DFT results

crystal	symmetry	system	method	remark	result
Ba3ZnPtO6	R-3c	F_{O} center	r2SCAN with HSE06 band edges	-	ε(+1/0) − Ev 2.12 eV; Ec − ε(+1/0) 2.19 eV; ε(0/-1) − Ev 2.51 eV; Ec − ε(0/-1) 1.80 eV
Bi2O2(SeO4)	Ccce	O_{i} center	r2SCAN with HSE06 band edges	further charges may be stable	ε(+2/+1) − Ev 0.58 eV; Ec − ε(+2/+1) 2.95 eV; ε(+1/0) − Ev 0.81 eV; Ec − ε(+1/0) 2.72 eV; ε(0/-2) − Ev 1.95 eV; Ec − ε(0/-2) 1.58 eV
α-Bi2Mo3O12	-	C_{O} center, crystallographic site 4e, x/a = 0.38, y/b = 0.21, z/c = 0.43	HSE	-	ε(+4/+3) − Ev 2.34 eV; Ec − ε(+4/+3) 1.34 eV; ε(0/-2) − Ev 2.69 eV; Ec − ε(0/-2) 1.00 eV
La3Cu3Sb4	I-43d	C_{Sb} center, under the most favorable growth conditions for the defect	r2SCAN with HSE06 band edges	-	energy of defect formation with the Fermi level at the gap centre 4.11 eV